formula; symmetry; functional; remark; result
orthorhombic OTi₂Zr; Cmmm; LAK; -; cell volume per atom 15.4 Å3/atom
rhombohedral Cd₅Mg₂S₇; R3m; DFT (PBEsol); without LO-TO splitting; highest-frequency Γ mode without LO–TO splitting 382 cm⁻¹